First-principles data

Task: estimate the r2SCAN+rVV10//rev-vdW-DF2 result for adsorbed MoF6 on tetragonal MoSi2(112) (Si termination, Si precoverage 16.9 nm⁻²) (surface cell area 1.24 nm²) (remark: the same calculation in rev-vdW-DF2 missed its lab check on clean surfaces; the layer rearranges into a lower form than its reference; a ligand has nearly left the adsorbed molecule; the layer has a lower arrangement that the search missed).
Answer: change in adsorption energy relative to the clean surface (positive = weaker binding) 0.31 eV

Task: estimate the RPBE//rev-vdW-DF2 result for CHOH adsorbed on Ru(0001) precovered with 1.3 (EtCp) per nm² (1.59 nm² cell) (remark: the same calculation in rev-vdW-DF2 missed its lab check on clean surfaces; an adsorbed state may be short-lived; the clean surface's cell may differ in width).
Answer: change in adsorption energy relative to the clean surface (positive = weaker binding) 0.16 eV

Q: What does r2SCAN+rVV10//rev-vdW-DF2 give for Si-precovered Mo(110) (16.9 Si per nm²) with adsorbed N2 (surface cell area 1.12 nm²) (remark: the same calculation in rev-vdW-DF2 missed its lab check on clean surfaces; it binds differently on the clean surface)?
A: The change in adsorption energy relative to the clean surface (positive = weaker binding) is 1.67 eV.

Task: estimate the optB88-vdW//rev-vdW-DF2 result for atomic H adsorbed on Ni/Si-terminated NiSi(111) precovered with 13.0 Si per nm² (1.54 nm² cell) (remark: the same calculation in rev-vdW-DF2 missed its lab check on clean surfaces; the search may have missed a lower arrangement of the layer; the clean surface's cell may differ in width).
Answer: change in adsorption energy relative to the clean surface (positive = weaker binding) 0.02 eV

Q: What does RPBE//rev-vdW-DF2 give for Al(dmap)(CH3) adsorbed on Al-terminated θ-CuAl2(001) precovered with 10.9 O per nm² (1.83 nm² cell, dmap: 1-dimethylamino-2-propoxide) (remark: the same calculation in rev-vdW-DF2 missed its lab check on clean surfaces; the surface itself rearranges; the layer rearranges into a lower form than its reference; the clean surface's cell may differ in width)?
A: The change in adsorption energy relative to the clean surface (positive = weaker binding) is -0.69 eV.

Q: What does r2SCAN+rVV10//rev-vdW-DF2 give for BH2(ad) on a Rh(111) slab preloaded with 1.3 acac ligands per nm² (1.57 nm² cell, acac: acetylacetonate) (remark: the same calculation in rev-vdW-DF2 missed its lab check on clean surfaces; a bond is so stretched that an adsorbate may be little more than its pieces; the slab's lower magnetic state isn't used; the clean surface's cell may differ in width)?
A: The change in adsorption energy relative to the clean surface (positive = weaker binding) is 0.00 eV.

Q: What does optB88-vdW//rev-vdW-DF2 give for Co(cyclo[CCHCHCHCH]) adsorbed on Si-terminated CoSi2(111) precovered with 2.0 Co(Cp) per nm² (surface cell area 1.49 nm²) (remark: the same calculation in rev-vdW-DF2 missed its lab check on clean surfaces; the clean surface's cell may differ in width)?
A: The change in adsorption energy relative to the clean surface (positive = weaker binding) is 0.18 eV.

Task: estimate the r2SCAN+rVV10//rev-vdW-DF2 result for Al(C2H5)3 adsorbed on the mixed aluminum/nickel-terminated (110) face of NiAl already covered with 6.4 CO species per square nanometer (surface cell area 0.94 nm²) (remark: the same calculation in rev-vdW-DF2 missed its lab check on clean surfaces; it binds differently on the clean surface).
Answer: change in adsorption energy relative to the clean surface (positive = weaker binding) 0.50 eV